{"formula": "rhombohedral CsYZnTe3", "sg": "#160", "xc": "r2SCAN meta-GGA", "magnetic moment per atom [μB per atom]": 0.00}
{"formula": "Co5Pd", "sg": "P-3m1", "xc": "r2SCAN meta-GGA", "formation energy [eV per atom]": 0.07}
{"formula": "RbAuBi", "sg": "Imma", "xc": "r2SCAN+rVV10", "magnetic moment per atom [μB per atom]": 0.00}
{"formula": "trigonal Be5B2C2", "sg": "#156", "xc": "r2SCAN+rVV10", "magnetic moment per atom [μB per atom]": 0.00}
{"formula": "rhombohedral barium orthoborate (Ba3(BO3)2)", "sg": "#167", "xc": "HSE06 hybrid DFT", "calculated energy gap [eV]": 6.03}
{"formula": "rhombohedral thallium sesquichloride (Tl2Cl3)", "sg": "#148", "xc": "r2SCAN+rVV10", "magnetic moment per atom [μB per atom]": 0.00}
{"formula": "KBiTe2", "sg": "R-3m", "xc": "r2SCAN+rVV10", "magnetic moment per atom [μB per atom]": 0.00}
{"formula": "cubic Gd3ZrSbAs3", "sg": "#221", "xc": "r2SCAN meta-GGA", "mass density [g cm⁻³]": 7.46, "energy above the convex hull of competing phases [meV atom⁻¹]": 135, "cohesive energy (E_coh) [eV per atom]": 5.02, "Fermi-level density of states [per eV per atom]": 0.25}